DFT results

harmonic transition-state theory on RPBE//rev-vdW-DF2 run on dissociation of adsorbed RuO4 into adsorbed RuO3 and O on H-precovered Ru(10-15) (14.8 H atoms per nm²), simulation cell of 1.35 nm² in the surface plane (remark: the layer has a lower arrangement that the search missed; may be too fast, as any rise to the separated fragments isn't counted; further bonds break past the saddle) finished: log10 of the reaction probability per collision from the gas (300 °C, if the layer doesn't block it) = 0.0